Within HSE, cubic zirconium(II) oxide is found to have a DOS within ~0.2 eV of E_F of 0.389 states/eV per atom and an average Fermi velocity of 7.574 10⁵ m/s.
Within GGA-PBEsol, HgBe₃STe₃ in #38 is found to have a calculated band gap of 0.73 eV.
Within SCAN+rVV10, Y₄AgZn in #123 is found to have an atomic volume of 26.6 Å^3/atom.
Within GW (G₀W₀@PBE), cubic cadmium monosulfide in #216 is found to have a calculated band gap of 1.93 eV. When CdS (F-43m) is measured, the band gap is 2.4 eV (sphalerite).
BaPt₄Ga in #216 was studied in HSE, where its calculated band gap equals 0.00 eV.
Within RS-DDH, zirconium disulphide in #186 (under biaxial strain of -3% in the (0001) plane) is found to have a calculated band gap of 1.37 eV. Measurements on unstrained ZrS2 (phase not stated) find a band gap of 1.7 eV (bulk).
AgNi2Si in I4/mcm was studied in r²SCAN, where its ΔE_f equals -0.05 eV per atom.
Within SOGGA, MgTi₂Cu₃ in #123 (lattice parameters set to MgTi₂Pd₃ values) is found to have a DOS within ~0.2 eV of E_F of 1.038 states/eV per atom, a spin polarization P close to the Fermi level of 5.56 % and a maximum site-projected spin moment of 0.385 μ_B.
ZrNb₃C₂N₂ in #156 was studied in GGA-PBEsol, where its elastic stiffness coefficient c33 equals 742.9 GPa, its elastic stiffness coefficient c44 equals 65.45 GPa, its Poisson's ratio (Voigt–Reuss–Hill average) equals 0.305, its speed of sound (longitudinal, polycrystalline) equals 7.630 km s⁻¹, its shear sound speed (polycrystalline) equals 4.038 km s⁻¹ and its elastic Debye temperature θ_D equals 598.2 K.
Within SevenNet-0 (machine-learned potential), CsLaS2O8 in P-3m1 is found to have an elastic stiffness coefficient c44 of 5.70 GPa, a Poisson's ratio (Voigt–Reuss–Hill average) of 0.335, a speed of sound (longitudinal, polycrystalline) of 3.262 km s⁻¹, a shear sound speed (polycrystalline) of 1.624 km s⁻¹ and an elastic Debye temperature θ_D of 198.5 K.
Within GGA-PBEsol, Zn5Se4Te in R3m is found to have a bulk modulus B of 61 GPa.
Ag₄NiAu in #123 was studied in MACE-MPA-0 (machine-learned potential), where its elastic stiffness coefficient c44 equals 45.29 GPa, its Poisson's ratio (Voigt–Reuss–Hill average) equals 0.361, its speed of sound (longitudinal, polycrystalline) equals 3.474 km s⁻¹, its shear sound speed (polycrystalline) equals 1.618 km s⁻¹ and its elastic Debye temperature θ_D equals 211.7 K.